Calculated properties

According to HSE06 hybrid DFT, the (Zr_Al + Ge_Al) complex in corundum (alumina) (charge -1, spin 1/2, about C3 symmetry, nucleus: O with 4 Al at 1.81 to 2.02 Å, 4.2 Å from the atom with the most spin, mean of 3 alike) has a principal component of A(¹⁷O) with the smallest absolute value of -3.34 MHz, an intermediate-magnitude principal value of the ¹⁷O hyperfine tensor of -3.37 MHz, a largest-magnitude principal value of the ¹⁷O hyperfine tensor of -4.74 MHz and a core contribution to the ¹⁷O Fermi contact term of 0.22 MHz.